Calculated properties

| compound | space group | system | theory | mean nearest-neighbour distance [angstrom] | distance between the top and bottom atomic planes of the slab [angstrom] | shortest interatomic distance [angstrom] |
|---|---|---|---|---|---|---|
| calcium copper phosphide CaCuP | P6₃/mmc, No. 194 | (11-20) slab, 8.0 Å thin film | DFT-PBEsol | 2.431 | 5.964 | 2.203 |
| zinc-blende CdTe | F-43m | (110) surface, 11.5 Å film | DFT-PBEsol | 2.777 | 9.616 | 2.757 |
| Ag₃In intermetallic | P-6m2, No. 187 | (11-20) slab, 9.2 Å thin film | DFT-PBE | 2.859 | 8.413 | 2.809 |
| ferroelectric lithium metaniobate | - | (11-20) slab, 7.8 Å thin film | DFT-PBE | 1.879 | 8.141 | 1.767 |
| NiFe intermetallic | P4mm, No. 99 | (110) slab, 5.3 Å thin film | DFT-PBE | 2.470 | 3.571 | 2.456 |
| Sr2PbO4-type dicadmium stannate | - | (010) slab, 10.0 Å thin film | DFT-PBEsol | 2.104 | 8.630 | 2.042 |
| cobalt gold silicide CoAuSi₂ | Pmn2₁, No. 31 | (010) slab, 16.4 Å thin film | DFT-PBE | 2.350 | 15.00 | 2.230 |
| Al₄SiO₈ | C2/m, No. 12 | (001) slab, 7.4 Å thin film | DFT-PBE | 1.788 | 6.692 | 1.737 |